We ran DFT (r2SCAN) on Cd4HgSe2Te3 (space group R3m) (+3.6% uniaxial strain along [11-20], other dimensions held) and found that its computed direct gap Eg,dir is 0.237 eV. We ran hybrid DFT (HSE06) on Sc2Hg3Sb4 (space group #215) and found that its computed direct gap Eg,dir is 1.115 eV. We ran hybrid DFT (HSE06) on sodium oxide (Na2O) (space group #227) (+2% biaxial strain in the (111) plane, other dimensions held) and found that its computed direct gap Eg,dir is 2.339 eV, its strain-induced change in total energy is 3.474 meV per atom and its direction-averaged in-plane stress σip (positive for tension) is 0.659 GPa. We ran r2SCAN+rVV10 on C10H4N2S2 (space group #14) (+1% biaxial strain in the (010) plane) and found that its computed direct gap Eg,dir is 1.992 eV. When H3Se2 (space group P1) (at 4 GPa) is calculated with r2SCAN+D3(BJ), the computed direct gap Eg,dir is 2.510 eV. We ran DFT (r2SCAN) on CdMg3Zn4Se8 (space group #156) and found that its computed direct gap Eg,dir is 1.763 eV. When HgScAlSe2Te2 (space group C2) is calculated with GW (G₀W₀@r2SCAN), the computed direct gap Eg,dir is 2.234 eV. When C5H5NO3S (space group P21/c) is calculated with rMS-RPBEl, the computed direct gap Eg,dir is 3.051 eV. When Cd5Zn2S6Se (space group #160) is calculated with hybrid DFT (HSE06), the computed direct gap Eg,dir is 2.171 eV. When HfSn2S2Se4 (space group #8) is calculated with LC-ωPBE, the computed direct gap Eg,dir is 6.299 eV. When TlCdF3 (space group Pm-3m) is calculated with mBJ+SOC, the computed direct gap Eg,dir is 5.563 eV. When Ga7P4As3 (space group #160) (on the lattice of In7P4As3) is calculated with TASK, the computed direct gap Eg,dir is 0.270 eV.